Computed values

formula & symmetry & system & theory & remark & result \\
\hline
Zr5S8 & R-3m & neutral S vacancy (4-fold site), 26-atom cell & DFT (PBEsol) & - & density of states within about 0.4 eV of the Fermi energy 0.414 states/eV per atom \\
rocksalt hafnium nitride & Fm-3m, cubic & Ag-on-Hf substitution, 1 of 27 replaced & r²SCAN-L & doubtful & density of states within about 0.4 eV of the Fermi energy 0.267 states/eV per atom \\
CrIn2Se4 & Imma, orthorhombic & neutral antisite Cr on the In sublattice (6-fold site), calculated in a cell of 28 atoms & r²SCAN+rVV10 & - & density of states within about 0.4 eV of the Fermi energy 0.310 states/eV per atom; degree of spin polarisation around EF 52.49 %; total magnetization of the cell 18.11 μB; maximum local spin moment 3.505 μB \\
Sc3HfPd4 & R-3m & Nb substituting for Hf, 1 in 4 & r²SCAN+SOC & - & density of states within about 0.4 eV of the Fermi energy 0.747 states/eV per atom \\
CeOsSi3 & I4mm, tetragonal & neutral Ce vacancy, calculated in a cell of 25 atoms & SCAN & - & density of states within about 0.4 eV of the Fermi energy 0.870 states/eV per atom \\
ordered Nb2In0.5Ga0.5B & P-6m2, hexagonal & - & optB88-vdW & - & density of states within about 0.4 eV of the Fermi energy 0.345 states/eV per atom \\
AuCuIn & I4mm, tetragonal & Zn-on-Cu substitution, 1 of 9 replaced & vdW-DF-cx & - & density of states within about 0.4 eV of the Fermi energy 0.304 states/eV per atom \\
Mo3Co5 & Cmmm, orthorhombic & - & DFT-LDA & - & density of states within about 0.4 eV of the Fermi energy 1.067 states/eV per atom \\